1. W3P2 [P-4m2]: r²SCAN net spin moment 0.00 Bohr magnetons per atom
2. CrWF6 [R-3]: r2SCAN+U calculated density 5.62 g/cm^3, energy relative to competing phases -9 meV atom⁻¹